{"formula": "amorphous In-Ga oxide (In:Ga = 1:1)", "case": "O atom (neighbours Ga at 1.83 Å (which has 3 O), Ga at 1.86 Å (4 O), In at 2.31 Å (6 O); 2.58 Å from the defect) at an O vacancy holding one H (charge -1; as H on metal; the missing O was bonded to 1 In and 2 Ga; nearest metals Ga at 1.7 Å, In at 2.0 Å, Ga at 3.0 Å, Ga at 3.5 Å and Ga at 3.5 Å)", "xc": "LAK ΔSCF on r2SCAN geometries", "remark": "not checked against measurements; a learned potential made the glass; it may ionize in a larger cell; metals trap two of the electrons, and in HSE06 such forms are almost never as stable as charge +1; includes a lasting rearrangement of the glass; without the cell's charged background, about 0.2 eV higher per unit of positive charge", "core-level O 1s binding-energy shift (relative to its element's mean in the defect-free film) [eV]": 0.62}
{"formula": "amorphous Ga₂O₃", "case": "Ga atom (bonded to 5 O; to 4 O without the defect; 3.24 Å from the defect) at an O vacancy (charge +2; the missing O was bonded to 3 Ga; nearest metals Ga at 1.9 Å, Ga at 2.2 Å, Ga at 2.9 Å, Ga at 3.0 Å and Ga at 3.2 Å)", "xc": "LAK on r2SCAN geometries", "remark": "such values missed their lab check; a learned potential made the glass; includes a lasting rearrangement of the glass", "quadrupole coupling C_Q of ⁷¹Ga [MHz]": -13.2}
{"formula": "OH-terminated α-Al₂O₃(0001) with a bridging-OH coverage of 15.3 per nm²", "case": "reaction O-H* + Co(iPr-amd)2 → O-Co(iPr-amd)* + HiPr-amd (first ligand exchange; iPr-amd = N,N'-diisopropylacetamidinato), 1.37 nm² cell", "xc": "r2SCAN+rVV10", "remark": "this method missed its lab check on barriers; the path ends above the lowest product, and the step's own rise may be far lower", "overall barrier (largest rise from any state to a later one, desorption included) [eV]": 1.18}
{"formula": "amorphous 1:4:1 indium-gallium-zinc oxide", "case": "O atom (bonded to 1 In and 2 Ga; 2.96 Å from the defect) at an O vacancy holding two H (charge +2; as one H on metal and a hydroxyl; the missing O was bonded to 1 In, 1 Ga and 1 Zn; nearest metals Ga at 2.0 Å, In at 2.2 Å, Zn at 2.2 Å, Ga at 3.2 Å and Ga at 3.8 Å)", "xc": "HSE06 on r2SCAN geometries", "remark": "such values missed their lab check; a learned potential made the glass", "quadrupole coupling C_Q of ¹⁷O [MHz]": 5.33}
{"formula": "dissociation of adsorbed Si₃H₈ into adsorbed SiH₃SiH₂ and SiH₃ on the Si-terminated TaSi₂(10-12) surface precovered with 11.8 silicon atoms per nm²", "case": "1.53 nm² cell", "xc": "RPBE//rev-vdW-DF2", "remark": "the reactant is unbound in this method, so this means little", "activation barrier from the adsorbed reactant [eV]": 1.21}
{"formula": "amorphous In-Ga oxide (In:Ga = 1:2)", "case": "O atom (bonded to 2 In and 2 Ga; 4.00 Å from the defect) at interstitial H (charge +1; as a hydroxyl; nearest metals Ga at 2.4 Å, Ga at 2.5 Å, In at 2.5 Å, Ga at 2.6 Å and In at 2.8 Å)", "xc": "HSE06 on r2SCAN geometries", "remark": "such values missed their lab check; a learned potential made the glass", "quadrupole coupling C_Q of ¹⁷O [MHz]": -2.65}
{"formula": "slab of Ge(111) whose top-layer atoms are each capped with one H", "case": "etch step (*Ge)SiBr3 + HF(g) + H2O(g) → *GeH + H2O(g) + SiBr3F(g) (HF breaking the last Si-Ge back bond, with H2O as the proton's relay), 1.25 nm² cell", "xc": "r2SCAN+rVV10", "remark": "the saddle covers only a later part of the step", "Si-F distance at the transition state (a bond that the reaction forms) [Å]": 1.62, "O-H distance at the transition state (a bond that the reaction forms) [Å]": 1.02, "Ge-H distance at the transition state (a bond that the reaction forms) [Å]": 2.23, "F-H distance at the transition state (a bond that the reaction breaks) [Å]": 2.65, "O-H distance at the transition state (a bond that the reaction breaks) [Å]": 1.04, "Si-Ge distance at the transition state (a bond that the reaction breaks) [Å]": 3.17}
{"formula": "SiFCH₃* → CH₃* + SiF* on Si-terminated Mo₅Si₃(110)", "xc": "harmonic transition-state theory on optB88-vdW//rev-vdW-DF2", "remark": "the same calculation in rev-vdW-DF2 missed its lab check on barriers", "log10 of the forward rate constant in s⁻¹ (200 °C)": -4.1, "log10 of the forward rate constant in s⁻¹ (300 °C)": -1.2, "log10 of the forward rate constant in s⁻¹ (400 °C)": 0.8, "log10 of the backward rate constant in s⁻¹ (300 °C, per site at unit coverages)": 2.9}
{"formula": "β-Si3N4(0001) with 6.0 NH2 and 6.0 NH per nm²", "case": "band of the antisymmetric N-H stretch of weakly hydrogen-bonded NH2 bonded to Si (3 modes per cell) at the reacting site before the step N-H* + Mo(NtBu)2(NMe2)2 → N-Mo(NtBu)2(NMe2)* + HNMe2, 1.5 nm² cell", "xc": "r2SCAN+rVV10", "remark": "not checked against measurements", "infrared intensity (per cell, field normal to the surface) [km/mol]": 11}
{"formula": "Ru substituting for Al at the Σ11 (113)[1-10] symmetric tilt grain boundary in L12 Al3Sc", "case": "substituting on the most open Al site, one solute atom per 1.11 nm²", "xc": "r²SCAN", "remark": "not checked against measurements", "segregation energy from a substitutional site in bulk Al3Sc (negative if bound) [eV]": 0.08}
{"formula": "Ti(CH₃)Cl₃* → TiCl₃* + CH₃* on Al₃Ti(110) with Al termination and a CH₃ precoverage of 7.1 per nm²", "case": "1.4 nm² cell", "xc": "harmonic transition-state theory on RPBE//rev-vdW-DF2", "remark": "an adsorbed state may be short-lived; the layer has a lower arrangement that the search missed; the saddle has no imaginary mode on a rigid slab; the program warned about an electronic state; the search may have missed a lower arrangement of the layer; the layer is metastable; a lower path may have been missed; may be too fast, as any rise to the separated fragments isn't counted; the reactant is unbound in this method, so this means little", "log10 of the forward rate constant in s⁻¹ (200 °C)": -10.1, "log10 of the forward rate constant in s⁻¹ (300 °C)": -6.2, "log10 of the forward rate constant in s⁻¹ (400 °C)": -3.5}
{"formula": "A-type lanthanum sesquioxide", "case": "Si–H complex (Si_La–Hᵢ), charge +1, spin 1/2, about C1 symmetry, nucleus: La with 7 O at 2.40 to 2.85 Å, 3.84 Å from the atom with the most spin", "xc": "DD-PBE0 on HSE06 geometries", "remark": "this charge is never the stable one; probably depends on the cell's size", "net spin on the atom (in its Voronoi cell) [electrons]": 0.129}
{"formula": "IrF₆(ads) → IrF₅(ads) + F(ads) on Ir(211) at a Si precoverage of 3.7 nm⁻²", "case": "1.09 nm² cell", "xc": "rev-vdW-DF2", "remark": "this method missed its lab check on clean surfaces' barriers; the clean surface was searched harder than the layer; the clean surface's value is doubtful; further bonds break past the saddle; it binds differently on the clean surface", "energy of the transition state less that on the clean surface, both relative to the gas [eV]": -1.08}
{"formula": "GaN (000-1) face covered with adsorbed hydrogen", "case": "reaction GaCl(g) + H* → GaHCl* (insertion in a surface bond) at a surface N atom, H on three top atoms in four, 1.05 nm² cell", "xc": "rev-vdW-DF2//r2SCAN+rVV10", "remark": "not checked against measurements", "activation barrier (from the adsorbed state) [eV]": 1.81, "transition-state energy (relative to the separated reactants) [eV]": 0.50, "reverse barrier [eV]": 1.07}
{"formula": "atomic N adsorbed on the clean W-terminated WC(0001) surface", "case": "coverage 1.14 per nm²", "xc": "r2SCAN+rVV10", "shortest bond from adsorbate N to surface W [Å]": 2.00}
{"formula": "short-circuited Ru(0001)/wurtzite Al₀.₆₇Sc₀.₃₃N(0001)/Ru(0001) capacitor", "case": "8 cation planes thick, ordered alloy with zigzag chains of the rarer cation, hcp Ru strained to fit the film, abrupt single-domain model, with 1/3 N removed for each outermost cation at its top interface, polarized away from the top interface", "xc": "r2SCAN+rVV10", "remark": "not checked against measurements; includes any change in the interface's reconstruction", "energy change from the stoichiometric interface (relative to N2 at 0 K, uncorrected) [eV per N removed]": 2.09}